{"compound": "AsIn₄Na₄P₃", "space_group": "P1", "method": "PBEsol", "longitudinal speed of sound in a polycrystal [km/s]": 3.675, "transverse speed of sound in a polycrystal [km/s]": 1.951, "elastic Debye temperature [K]": 221.4}
{"compound": "GeRh₄TiZn₂", "space_group": "P4/mmm", "system": "point defect Pb_Ge, substitution level 1/4", "method": "SOGGA", "remark": "doubtful: it includes the strain energy of another functional's geometry", "substitution energy [eV]": 2.04}
{"compound": "alpha-As₂Te₃", "method": "PET-OMat-S+D3(BJ) (machine-learned potential)", "energy of formation [eV/atom]": -0.02, "experimental value": "formation enthalpy = -37.7 kJ/mol, or -0.0781 eV/atom (monoclinic, 298.15 K)"}
{"compound": "La₂O₆SnSr", "space_group": "P2₁/c", "system": "point defect Nb_Sn, substitution level 1/4", "method": "r2SCAN", "remark": "doubtful", "largest spin moment on one atom [μB]": 0.486}
{"compound": "Cl₆Mn₂Pb", "space_group": "P3̄1m", "method": "PBEsol", "largest spin moment on one atom [μB]": 4.423}
{"compound": "Ir3Rh", "system": "(0001) film, about 11 Å thick, with Co for the outermost Ir", "method": "PBEsol", "density of states within about 0.2 eV of the Fermi level [states/eV per atom]": 1.395, "spin polarisation near the Fermi level [%]": -18.95, "largest spin moment on one atom [μB]": 1.862}
{"compound": "CrTi2ZrN4", "space_group": "R3m", "system": "(11-20) surface, 7.6 Å film", "method": "BLYP", "density of states within about 0.2 eV of the Fermi level [states/eV per atom]": 0.451, "spin polarisation near the Fermi level [%]": -3.59, "largest spin moment on one atom [μB]": 2.284}
{"compound": "Pd₃Ti₄V (110)", "space_group": "P4/mmm", "system": "4.1 Å thick", "method": "r2SCAN", "remark": "doubtful: the average over energy may be far from the value at the Fermi level itself, and can even change the other way", "density of states within about 0.2 eV of the Fermi level [states/eV per atom]": 1.141}
{"compound": "CaFeO₅Sb", "space_group": "C2/c", "system": "point defect Cd_Fe, substitution level 1/4", "method": "HSE06", "substitution energy [eV]": 4.33}
{"compound": "Pt₄Rh₄V (100)", "space_group": "I4/mmm", "system": "8.1 Å thick", "method": "HSE06", "calculated band gap [eV]": 0.00}
{"compound": "ClSV", "space_group": "C2/m", "method": "rVV10", "lowest optical phonon at the zone centre (negative if imaginary) [cm⁻¹]": 104.4}
{"compound": "Au₂Bi₃Cu₄Sn₃", "space_group": "P3m1", "system": "neutral point defect Bᵢ, 36-atom supercell", "method": "r²SCAN+SOC", "density of states within about 0.4 eV of the Fermi level [states/eV per atom]": 0.364}